First-principles data

## orthorhombic KAsO2 (Pbcm)
r2SCAN shifted to the HSE06 gap results
direct absorption onset at α = 1 μm⁻¹: 5.21 eV
calculated excess of the optical onset over the energy gap: 0.08 eV
direct absorption onset at α = 10 μm⁻¹: 5.38 eV
optical absorption coefficient for vertical transitions at a wavelength of 589 nm: 0.00 per μm
photovoltaic efficiency limit of a 0.5 μm film from direct optical transitions: 0.0 %

## orthorhombic YPd2Ga3 (Cmcm)
DFT-r2SCAN results
CIELAB lightness L*: 77
color coordinate a*: 1
yellowness (b*): 1
colour coordinate C* (CIELAB): 1

## V2RuGe (P21/m)
DFT-r2SCAN results
worst-axis ρ_0λ: 30.8 ×10⁻¹⁶ Ω m²

## tetragonal Y3Ni2Zn (P4/mmm)
DFT-r2SCAN results
d_NN(Y–Ni): 2.92 angstrom
d_NN(Y–Zn): 3.06 angstrom

## Bi2O2Se (I4/mmm)
DFT-r2SCAN results
average partial charge on bismuth by Bader partitioning: 1.77 e
average partial charge on oxygen by Bader partitioning: -1.24 e
average partial charge on selenium by Bader partitioning: -1.05 e

## NaCu2PSe4 (I-42m)
DFT-r2SCAN results
electron band mass: 0.22 m0

## monoclinic NiPdSn (P2_1/m)
DFT-r2SCAN results
3d orbital population per Ni atom (occupied states): 8.9
barycentre of the filled part of the Ni 3d band referenced to the Fermi energy: -1.69 eV
4d orbital population per Pd atom (occupied states): 9.4
barycentre of the filled part of the Pd 4d band referenced to the Fermi energy: -3.31 eV
5s orbital population per Sn atom (occupied states): 1.4
barycentre of the filled part of the Sn 5s band referenced to the Fermi energy: -8.12 eV

## hexagonal Hf3Zr2Ga3 (P6_3/mcm)
DFT-r2SCAN results
Fermi-level DOS including spin-orbit effects: 0.63 per eV per atom